Computed values

| Compound | Symmetry | System | Functional | Calculated direct band gap [eV] |
|---|---|---|---|---|
| beryllium zinc selenide (BeZn<sub>3</sub>Se<sub>4</sub>) | I-42m, tetragonal | (100) face, 8.3 Å film | HSE06 | 1.919 |
| Ga4Se3Te3 | Cm | - | r2SCAN | 1.145 |